DFT results

- hydrogen-free silicon oxycarbide glass with 9 atomic percent carbon (simulated as Si42C10O64), reaction Si-O + HF → Si-F + H-O of one molecule with one Si-O bond, at one 1.7 Å bond picked for a low transition state, with the attacked Si bonded to 3 O and 1 C, and the leaving O to 2 Si at an angle of 125° to the bond: rev-vdW-DF2 on r2SCAN+rVV10 geometries (remark: the same calculation in r2SCAN+rVV10 missed its lab check on reaction energies; the glass is a bond-switching model) product-state energy with the free molecule plus empty glass as the zero of energy (negative = more stable) -1.42 eV
- one tantalum atom incorporated on the cobalt sublattice of CoSi2 at 3.8 Å below the silicon-terminated (111) face, Ta relaxes off the site: BEEF-vdW on rescaled rev-vdW-DF2 geometries (remark: the same calculation in rev-vdW-DF2 missed its lab check on pure metals; the thin clean slab is slightly more stable with its upper planes slid) formation energy of substitutional Ta on the Co site, referenced to solid Ta and ferromagnetic solid Co 2.20 eV
- interstitial Cu in amorphous SiBCN containing 8% H, charge +1, mean over cells: PBEsol on r2SCAN geometries (remark: not checked against measurements; the glass is a bond-switching model; the guest binds to a flaw of the glass in some cells; may be too low, as a lower state was found) Em for migration 10 Å away from the lowest-energy site 1.97 eV
- an extra La atom in phosphosilicate glass with one P to eight Si, charge +2, Fermi level at mid-gap, mean over cells' lowest sites: PBEsol on r2SCAN geometries (remark: not checked against measurements; the glass is a bond-switching model; an electronic state is unsure) solution energy referenced to bulk La -0.68 eV, insertion energy relative to an isolated La atom -5.43 eV
- polar o-phase ZrO2 with Ce on 12.5% of cation sites, the dopants occupying neighbouring cation planes one after another, perpendicular to the Pca2_1 c axis, stress-free, Zr28Ce4O64 cell: LDA mean static dielectric constant at fixed strain 29.0, εaa(0) at fixed strain, a being the long axis 23.8, static dielectric constant along b at fixed strain 29.0, clamped static relative permittivity along the polar axis c 34.3
- Ag at the coincidence interface of Cu(111) with N-terminated TiN(111), one solute atom per 0.66 nm², matched at 4:3 surface cells, rotated by 30°, TiN strained by -2.4% and -2.4%: r2SCAN (remark: not checked against measurements; an idealized interface, with no sites tried inside the TiN) fracture-surface segregation energy of a solute from a substitutional site in bulk Cu to the TiN fracture surface, negative if bound -0.25 eV
- electron-induced fragmentation of a free Ru(O2CH)3 molecule into Ru(O2CH)2 + O2CH⁺ + 2e⁻ with the ion in a rearranged structure: B2GP-PLYP-D3(BJ)//ωB97X-D3(BJ) (remark: not checked against measurements) thermodynamic energy threshold E_thr at 0 K 10.75 eV
- Si-I, point defect Mo_i, in its lowest form at each charge: HSE06 relaxation volume in charge state +1 with the Fermi level at the valence band maximum 5.0 Å3, charge-state +1 relaxation volume, Fermi level pinned to the conduction band edge 2.2 Å3, dE_f/dε_∥ ((001) biaxial strain, tension positive, charge state +1, EF = E_VBM) -39 meV/%, lowest slope of formation energy vs. tensile strain among defect orientations, uniaxial stress along [110], charge +1, Fermi level at the valence band maximum -19 meV/%, upper limit over orientations of the formation energy vs. tensile strain slope, uniaxial stress along [110], charge +1, Fermi energy at the valence band edge -17 meV/%
- amorphous In-Zn oxide (In:Zn = 1:2), O atom (bonded to 3 In and 1 Zn at 1.99 to 2.17 Å), defect-free, quenched sample 1: r2SCAN (remark: such values missed their lab check; a learned potential made the glass) oxygen-17 quadrupolar coupling C_Q 2.17 MHz, asymmetry parameter of the nuclear quadrupole interaction 0.79
- ordered In0.75Al0.25As (P-43m), point defect Ru_i, an ordered alloy: DD-RSH-CAM (remark: a lower state may be missing; unreliable, as a larger cell changes the relaxation energy greatly; this method missed its lab check on levels) structural relaxation energy after a defect of charge 0 captures a hole 0.24 eV, average phonon energy for hole capture in charge state 0 19 meV
- elementary step Ta(NH)Br5* → Ta(NH)Br4* + Br* on the N-terminated (10-11) surface of ε-phase TaN: harmonic transition-state theory on rev-vdW-DF2 (remark: this method missed its lab check on barriers) lg(k_fwd/s⁻¹) at 200 °C 12.0, lg(k_fwd/s⁻¹) at 300 °C 12.1, lg(k_fwd/s⁻¹) at 400 °C 12.1, lg(k_rev/s⁻¹) at 300 °C, site-normalised, unit coverages -13.9
- wurtzite ZnO (P63mc), Fe on Zn's site, in its lowest form at each charge: DD-r2SCAN (remark: not checked against measurements) minimum principal component of the elastic dipole tensor for q = 0 (positive = expansive) 1.1 eV, middle principal value of the elastic dipole tensor Pij at q = 0 (positive = expands the crystal) 1.2 eV, elastic dipole tensor, max. principal value (q = 0, > 0 for expansion) 2.5 eV